a free-standing (011) film of 8 cation layers cut from polar orthorhombic (Pca21) ZrO2, polar axis c, at -3% biaxial strain, with 1 × (OH⁻ added on the positive face and H⁺ added on the negative face) per 36 Å² cell by PBEsol on r2SCAN+rVV10 geometries (remark: not checked against measurements; it may have no barrier to the lower form; rough, as the bare film leaves this phase; only metastable) → ΔE per surface charge pair added by H2O uptake, vs. the bare slab (negative if favorable) -0.385 eV
free-standing HfO2 slab (parent phase: tetragonal P42/nmc, orientation: (001), cation layers: 6), indexed on a 3.6 × 3.6 × 5.2 Å cell, with 1 H2O taken up on each face per 25 Å² cell by PBEsol on r2SCAN+rVV10 geometries (remark: the same calculation in r2SCAN+rVV10 missed its lab check; the film left that phase as it relaxed, and what it became depends on the search) → total-energy change on adsorption per H2O added to the pristine slab (negative if stabilizing) -2.146 eV
a free-standing (001) film of 6 cation layers cut from polar orthorhombic (Pca21) Hf0.5Zr0.5O2, polar axis c, Hf and Zr in alternate planes, with 1 × (3 O replaced by 2 N) on each face per 26 Å² cell, faces named by its polarization as cut by one-shot HSE06 on r2SCAN+rVV10 orbitals and geometries (remark: not checked against measurements; the film left that phase as it relaxed, and what it became depends on the search; rough, as the bare film leaves this phase) → reaction energy per 3 O replaced by 2 N in the bare film, consuming NH3 and releasing H2O (negative if favorable) 5.167 eV